First-principles data

Q: What does DD-PBE0 on HSE06 geometries give for Ga_Si–In_Si in Si (charge -1, spin 1/2, about C3v symmetry, nucleus: Si with 4 Si at 2.35 to 2.36 Å, 5.78 Å from the atom with the most spin, mean of 3 alike)?
A: The Voronoi atomic spin population ρ is 0.015 electrons.

Q: What does r2SCAN+rVV10 give for rutile-type TiO2 with 1 Nd and 1 Ta substituted on the Ti sublattice per 8-formula-unit cell (most stable of the configurations tested, unstressed P1 structure, axes as in ideal rutile with a ≤ b) (remark: not checked against measurements; functionals give different forms of the rutile cell)?
A: The lattice parameter a is 4.718 Å, the b-axis lattice constant is 4.736 Å, the c-axis lattice constant is 3.068 Å, the volume per f.u. is 34.23 Å^3 and the maximum deviation of the cell angles from 90° is 2.7 °.

Task: estimate the r2SCAN+rVV10 on rescaled rev-vdW-DF2 geometries result for Ru in place of one Ni atom in the top plane of the ferromagnetic Ni(111) surface (remark: the same calculation in rev-vdW-DF2 missed its lab check on pure metals).
Answer: E_sub (Ru from Ru(s), Ni to FM Ni(s)) 0.52 eV and seg. energy (ref. like site at depth 4.0 Å, negative favors this site) 0.05 eV

Q: What does r2SCAN+rVV10//rev-vdW-DF2 give for cyclo-C(CCH)CCHCHCH_ads at the Ir(211) surface (remark: the same calculation in rev-vdW-DF2 missed its lab check)?
A: The E_f (vs. CH4(g), H2(g)) is 6.83 eV.

Task: estimate the CCSD(T)//PBE0-D3(BJ) result for the gas-phase reaction GaHEt2 → GaHEt + Et (remark: not checked against measurements).
Answer: bond strength as the dissociation enthalpy at T = 298 K 299.0 kJ/mol

Q: What does rev-vdW-DF2//r2SCAN+rVV10 give for the reaction OH* + HexSH → C6H13S* + H2O (HexSH = hexanethiol) on amorphous HfO2 with 6.7×10¹⁴ OH/cm² (lateral cell area: 1.19 nm²) (remark: not checked against measurements; one patch of a glass that a learned potential made)?
A: The reaction energy with the products still adsorbed, referenced to the separated reactants is -0.96 eV, the ΔE_rxn (separated reactants → separated products) is -0.24 eV and the byproduct desorption energy, E_des is 0.72 eV.

Task: estimate the RPBE//r2SCAN+rVV10 result for the reaction O-AlMe2* + O3 → O-AlMe(OOOMe)* (oxidant's insertion; following O-H* + AlMe3 → O-AlMe2* + CH4; the grafted Al is bonded to one O and one OH of the surface) on hydroxylated α-Al2O3 substrate, (0001) face, bridging OH site density 15.3 nm⁻² (1.37 nm² slab cell) (remark: not checked against measurements).
Answer: energy change on going from the separated reactants to the product -2.57 eV and reaction energy at the most stable site found, from separated reactants to product -2.79 eV

Task: estimate the r2SCAN on r2SCAN+rVV10 geometries result for the reaction Si-N + H2O → Si-OH + H-N of one molecule with one Si-N bond in silicon-rich hydrogenated amorphous silicon nitride (SiN:H) with 13% H (modelled as Si52N56H16) (at one 1.81 Å bond picked for a low product, with the attacked Si bonded to 1 H, 2 N and 1 Si, and the leaving N to 3 Si at angles of 107° and 133° to the bond) (remark: not checked against measurements; the glass is a bond-switching model; includes a lasting rearrangement of the glass).
Answer: initial-state energy (molecule next to the bond) referenced to the free gas and the bare glass -0.20 eV